DFT results

Compound, Space group, System, measured, Functional, Remark, Result
C14 Laves phase ScTc2, P6_3/mmc, "(10-10)-oriented surface, thickness t = 4.5 Å", -, GAM, doubtful: it includes the strain energy of another functional's geometry, surface energy γ 2.45 J m⁻²
Fe5Al3, Im-3m, "neutral Fe vacancy defect (Vac_Fe) (next to 8 Fe), in the aluminum-rich limit, using a cell of 32 atoms", -, PBEsol, -, E_form 2.03 eV
W2Mo8Cr, C2/m, "(1 0 0)-oriented surface, thickness t = 22.9 Å", -, MACE-MPA-0 (machine-learned potential), -, surface energy γ 3.50 J m⁻²
TiPt8, I4/mmm, "(1 0 0)-oriented surface, thickness t = 8.3 Å", -, r2SCAN, -, surface energy γ 2.31 J m⁻²
V2MoCr, Fm-3m, -, -, PBEsol, -, c44 43.87 GPa; VRH Poisson's ratio 0.371; longitudinal acoustic velocity (polycrystalline average) 6.409 km s⁻¹; vt (polycrystal) 2.906 km s⁻¹; Debye temperature derived from elastic moduli 414.9 K
Ni2ZnAl2, P-3m1, "(0001)-oriented surface, thickness t = 14.6 Å", -, MS-PBEl, doubtful: it includes the strain energy of another functional's geometry, surface energy γ 1.73 J m⁻²
Ta4Cr3WN4, I4mm, -, -, MACE-MPA-0 (machine-learned potential), -, vt (polycrystal) 2.873 km s⁻¹; Debye temperature derived from elastic moduli 425.6 K
LaSc2BiO6, Pmm2, -, -, r2SCAN, -, a-axis length 3.824 Å; b 7.814 Å; cell parameter along the c axis 5.003 Å
Fe4Ge, I4/m, "(1 1 0)-oriented surface, thickness t = 13.1 Å", -, r2SCAN, -, electron work function 4.19 eV
Sc2PAs, P6_3/mmc, "(11-20)-oriented surface, thickness t = 5.6 Å", -, PBEsol, -, computed band gap 0.00 eV
UPS, P4/nmm, -, "ordered moment = 1.6 μB (ZrSiS type, for U)", PBEsol, -, density of electronic states g(E) within roughly 0.4 eV on either side of the Fermi level 1.565 states/eV per atom; spin polarization ratio near the Fermi energy 60.80 %; largest atomic spin magnetic moment 1.662 Bohr magnetons
Rb2LiRhH6, P-3m1, -, -, PBEsol, -, c33 60.72 GPa; c44 4.50 GPa; VRH Poisson's ratio 0.247